r2SCAN molecular dynamics run on (111)-oriented copper with 4.6 × 10¹⁴ bromine atoms/cm² added to its bare surface, recoil ejection of Br from the surface, kick along the outward normal to the Br atom, which has 3 Br-Cu bonds to the surface and lies 0.01 Å below the highest atom, 0.66 nm² cell at 0 K, one trajectory after a recoil of 3.613 eV finished: peak retarding force on the recoiling bromine atom = 1.75 eV/Å, vertical distance risen by Br at the point of strongest force = 0.68 angstrom, emission angle with respect to the normal at the moment the bromine escapes the surface = 1 deg, parallel kinetic energy E∥ of Br on clearing the surface = 0.00 eV, slab kinetic energy as the Br atom clears the surface = 0.11 eV, greatest atomic displacement in the substrate at the instant the recoiling Br escapes = 0.20 angstrom
r2SCAN molecular dynamics run on Si(100)-(2×1):H surface (one H per dimer atom) after substitution of Br for H at 3.4 sites/nm², recoil ejection of Br from the surface, kick along the outward normal to the Br atom, which has 1 Br-Si bond to the surface and is outermost, 1.18 nm² cell at 0 K, one trajectory after a recoil of 5.018 eV finished: peak retarding force on the recoiling bromine atom = 2.30 eV/Å, vertical distance risen by Br at the point of strongest force = 0.75 angstrom, emission angle with respect to the normal at the moment the bromine escapes the surface = 21 deg, parallel kinetic energy E∥ of Br on clearing the surface = 0.09 eV, slab kinetic energy as the Br atom clears the surface = 0.42 eV, greatest atomic displacement in the substrate at the instant the recoiling Br escapes = 0.35 angstrom
r2SCAN molecular dynamics run on initially bare monoclinic HfO2(-111), then modified (O replaced by 2 Br: 0.8 per nm²), recoil ejection of Br from the surface, kick along the outward normal to the Br atom, which has 2 Br-Hf bonds to the surface and lies 0.20 Å below the highest atom, 1.31 nm² cell at 0 K, one trajectory after a recoil of 5.881 eV (remark: the fragment may still share charge with the slab where its flight was stopped) finished: peak retarding force on the recoiling bromine atom = 1.91 eV/Å, vertical distance risen by Br at the point of strongest force = 0.82 angstrom, emission angle with respect to the normal at the moment the bromine escapes the surface = 11 deg, parallel kinetic energy E∥ of Br on clearing the surface = 0.06 eV, slab kinetic energy as the Br atom clears the surface = 0.10 eV, greatest atomic displacement in the substrate at the instant the recoiling Br escapes = 0.23 angstrom